Q: What does VASP (PBEsol with hybrid band edges) give for CuGaO2 containing 10^18.5 Li atoms/cm³, grown at 900 °C, anion richness 0.4 (0 = anion-poor, 1 = anion-rich) and copper share 1?
A: The log10 of the compensating charge density in e/cm³ is 16.75.

Q: What does VASP (PBEsol with hybrid band edges) give for SiGe:Ga (5% Ge, N_Ga = 10^18.5 cm⁻³, T_growth = 700 °C) (remark: an upper limit)?
A: The log10 of the compensating charge density in e/cm³ is 12.